HSE06 run on Ga2Al2As3Bi (space group Cmm2, no. 35) finished: calculated smallest direct gap = 0.738 eV